Calculated properties

According to r²SCAN, N on the Si site in β-silicon nitride (charge +2, Cs symmetry) has a mean distance from N to 3 N neighbours (for the defect's N) of 1.360 Å and a net spin moment of 1 μB.
At the transition-state theory on r2SCAN+rVV10 level, the reaction O-H* + HfCpCl3 → O-Hf(C5H5)Cl2* + HCl (HfCpCl3 = trichloro(cyclopentadienyl)hafnium) on OH-terminated a-MoO3 (4.1 OH/nm²) as a model for molybdenum native oxide (1.46 nm² cell, gas at 10 Pa) (remark: this method missed its lab check on sticking probabilities; one patch of a glass that a learned potential made) shows a Arrhenius activation energy of the reaction from the adsorbed state (250 °C) of 0.52 eV, a log10 of the prefactor of the reaction from the adsorbed state in s⁻¹ (250 °C) of 12.4, a log10 of the rate constant of the reaction from the adsorbed state in s⁻¹ (250 °C) of 7.3, a log10 of the reverse rate constant in s⁻¹ (250 °C) of 12.1 and a log10 of the reaction probability per collision (250 °C) of -2.5.
At the rev-vdW-DF2 level, AlH2Cp adsorbed on Al-terminated Al3Ti(110) shows a zero-point energy change on adsorption of 0.03 eV, a net Bader charge on the adsorbate of -1.27 e, a work function change on adsorption (one adsorbate per 1.4 nm²) of -0.31 eV and a highest harmonic wavenumber of the adsorbate of 3130 cm-1.
According to optB88-vdW//rev-vdW-DF2, the reaction CH2CHCHC* → CHCHCHC* + H* on Al/Sc-terminated Al3Sc(111) (remark: the same calculation in rev-vdW-DF2 missed its lab check) has an activation barrier from the adsorbed reactant of 0.86 eV.
At the HSE06 level, Zn0.67Mg0.33O (wurtzite), Sc content 4.17% of cation sites, compensating cation vacancies 2.08% of cation sites (stress-free, one quasi-random Zn29Mg16Sc2O48 cell, single domain) (remark: the same calculation in r2SCAN+rVV10 missed its lab check) shows a piezoelectric constant d31 of -12.1 pm/V and a piezoelectric constant d15 of -7.9 pm/V.
At the rev-vdW-DF2//r2SCAN+rVV10 level, the etch step (*Si)2(*SiH)SiCl + HCl(g) → (*Si)(*SiH)SiCl2 + *SiH (HCl breaking the Si-Si back bond) on dimer-reconstructed Si(100)-(2×1) surface with each dimer atom capped by one H (1.18 nm² cell) (remark: not checked against measurements) shows an adsorption energy before reaction (negative if bound) of -0.19 eV.
According to HISS, a Si dangling bond backed by two O and one Si near the SiO2/Si(110) interface (1.4 Å into the amorphous SiO2 from interface 1, total charge 0, reaction: Si• + HF → Si-F + H) (remark: one path at one site in one model; the released atom ends up bonded, not free; not checked against measurements) has an energy of the initial state relative to the neutral dangling bond alone and HF in the gas of 0.01 eV, an energy of the final state relative to the neutral dangling bond alone and HF in the gas of -1.15 eV and a reaction energy from separated reactants to separated products of -0.74 eV.
At the r2SCAN+rVV10 level, a shorted capacitor of wurtzite AlN (0001) between N-ended WN(0001) electrodes (8 cation planes thick, NiAs-type WN strained to fit the film, abrupt single-domain model) (remark: not checked against measurements; an electrode reconstructed) shows an out-of-plane polarization in the film's middle as a share of the bulk's of 100 %.
According to GGA-PBEsol, the 4-formula-unit SrTiO3 perovskite supercell with 1 La substituted for Sr and 1 Al for Ti (lowest arrangement found, (111) film clamped to the lattice of SrRuO3, space group P1, pseudocubic axes a ≤ b ≤ c) (remark: not checked against measurements; for one orientation of the dopants) has a lattice constant a of 3.870 Å, a lattice constant b of 3.873 Å, a lattice constant c of 3.889 Å, a volume per formula unit of 58.29 Å³, a mean bond angle at the anions that join octahedra of 169.0 degrees and a largest deviation of a cell angle from 90° of 0.8 degrees.
At the r2SCAN+rVV10 level, wurtzite GaN with Mg on 8.33% of the cation sites and Zr on 8.33% of the cation sites (stress-free, one quasi-random Ga40Mg4Zr4N48 cell) shows a volume per cation site of 23.49 Å³, a c/a ratio of 1.606 and a mean internal parameter u of 0.3808.
At the r²SCAN level, a Zn atom (neighbours O at 1.93, 2.03, 2.03 and 2.05 Å; nearest metal Ga at 2.73 Å; 4.69 Å from the defect) at an O vacancy (charge +1; the missing O was bonded to 1 In, 1 Ga and 2 Zn; nearest metals Ga at 1.6 Å, Zn at 1.8 Å, In at 2.6 Å, Zn at 2.8 Å and Ga at 3.4 Å) in amorphous In-Ga-Zn oxide (In:Ga:Zn = 1:3:2) (remark: not checked against measurements; a learned potential made the glass; the isotropic part lacks core polarization; this form is never the stable one in HSE06) shows an isotropic ⁶⁷Zn hyperfine coupling of 11.7 MHz, a principal ⁶⁷Zn hyperfine value (smallest in size) of 10.6 MHz, a principal ⁶⁷Zn hyperfine value (middle in size) of 11.1 MHz and a principal ⁶⁷Zn hyperfine value (largest in size) of 13.5 MHz.
At the HSE06 on r2SCAN geometries level, β-Ga2O3 (C2/m) with substitutional Nb_Ga at a concentration of 3.2×10²¹ cm⁻³ (8.33% of Ga sites) (periodic array of neutral dopants, site beside 6 O, at the undoped r2SCAN lattice, site symmetry m, no spin-orbit coupling) (remark: not checked against measurements) shows a mean energy of the majority-spin Nb d level in the conduction band (above the valence band edge) of 6.38 eV, a bottom of the majority-spin Nb d level in the conduction band (above the valence band edge) of 6.33 eV, a top of the majority-spin Nb d level in the conduction band (above the valence band edge) of 6.46 eV, a filling of the majority-spin Nb d level in the conduction band of 0.0 % and a share on Nb of the majority-spin Nb d level in the conduction band of 76 %.
According to ωB97X-D3(BJ), gas-phase CH4 oxidative addition at (TMM)Ru(CO)2 forming (TMM)RuH(CH3)(CO)2 (tmm: trimethylenemethane) (remark: a species has a lower, rearranged form) has a Hirshfeld charge on the Ru in the product of 0.37 e.
According to rev-vdW-DF2, solid Ti(C5H5)2(CH3Se)2 (CH3Se has SMILES C[Se-]) (molecular crystal, space group P41212, 4 formula units per primitive cell) (remark: this method missed its lab check on differences between like compounds; probably too high, as the crystal has no thermal expansion or disorder) has a sublimation entropy at 298 K and 1 bar of 204 J/(mol K).
At the r2SCAN+rVV10 level, zinc- and niobium-codoped wurtzite GaN, with 4.17% and 2.08% of cation sites occupied, respectively (stress-free, one quasi-random Ga45Zn2NbN48 cell) (remark: not checked against measurements) shows an electromechanical coupling kt² of 1.8 %.
According to HSE06-D3(BJ)//r2SCAN+rVV10, the reaction AlMe3 → AlMe2* + Me* (AlMe3 = trimethylaluminium) on amorphous Al2O3 with 7.2 OH per nm² (1.11 nm² cell) (remark: r2SCAN+rVV10 missed its lab check on barriers; one patch of a glass that a learned potential made; other bonds change too; the slab has a lower form) has a transition-state energy (relative to the separated reactants) of -1.32 eV.
According to GGA-PBEsol, interstitial Ta diffusion in 4H-silicon carbide (path: the lowest for long-range travel within one plane, charge 0) (remark: a rival form or path lies close; the supercell may bias an open shell's anisotropy; not checked against measurements) has a slope of the migration barrier with tensile biaxial strain in the (001) plane of -100 meV/%, a slope of the migration barrier with tensile strain under uniaxial stress along [100] (minimum over orientations) of -76 meV/% and a slope of the migration barrier with tensile strain under uniaxial stress along [100] (maximum over orientations) of -20 meV/%.
At the rev-vdW-DF2 level, BH* → B* + H* on Co(0001) (remark: this method missed its lab check) shows an activation barrier from the adsorbed reactant of 0.66 eV.
At the r2SCAN with half a core hole level, an O atom (neighbours Zn at 1.90 Å (which has 4 O), Zn at 2.03 Å (5 O), In at 2.19 Å (5 O), In at 2.29 Å (5 O)) in amorphous In-Ga-Zn oxide (In:Ga:Zn = 3:1:2) (defect-free, quenched sample 1, 1 eV broadening, energy scale calibrated to ZnO's measured peak) (remark: not checked against measurements; a learned potential made the glass) shows a peak cross-section of the O K-edge absorption (1st of 3 peaks) of 1.14 Mb, a peak cross-section of the O K-edge absorption (2nd of 3 peaks) of 0.73 Mb and a peak cross-section of the O K-edge absorption (3rd of 3 peaks) of 0.46 Mb.
According to RPBE, pseudomorphic V on Pd(111) (remark: the same calculation in r2SCAN+rVV10 missed its lab check on wetting; the slab's magnetism may be an artefact) has an energy per atom to add monolayer 1 from the unstrained bulk metal (negative if it wets) of 0.41 eV, an energy per atom to add monolayer 2 from the unstrained bulk metal of -0.21 eV, an energy per atom to add monolayer 3 from the unstrained bulk metal of 0.08 eV, a change in surface energy from the first monolayer, against the bulk metal of 0.96 J/m², a binding energy per atom of the first monolayer against free atoms (positive if bound) of 4.42 eV and an energy per atom to bury the first monolayer under the substrate's top layer of -1.17 eV.
According to ωB97M-V without VV10//ωB97X-D3(BJ), gaseous WF2Cl4 (name: tetrachlorodifluorotungsten) (remark: not checked against measurements) has a mean static electronic polarizability of 16.7 Å³.
At the PBE0-D3(BJ)//ωB97X-D3(BJ) level, the gas-phase abstraction Ta(CH3)3Cl2 + SiH3 → Ta(CH3)3Cl + SiH3Cl (remark: the same calculation in ωB97M-V missed its lab check on activation energies; part of the path wasn't followed, so the barrier may be higher; strong spin-orbit coupling is left out) shows a transition-state enthalpy at 298 K (relative to the separated reactants, doublet path) of -16.4 kJ/mol.
At the CCSD(T)//ωB97X-D3(BJ) level, gaseous BCl3 (name: boron trichloride) shows a vertical ionization energy of 11.77 eV and an adiabatic ionization energy of 11.54 eV.
At the HSE06+rVV10 on r2SCAN+rVV10 geometries level, one Ir atom on free-standing monolayer 1H-MoSe2 with two neighbouring empty Se columns (where it lands, in a periodic sheet of 77 atoms) shows a highest filled level relative to the vacuum (on the atom's side) of -5.55 eV and a lowest empty level relative to the vacuum (on the atom's side) of -4.69 eV.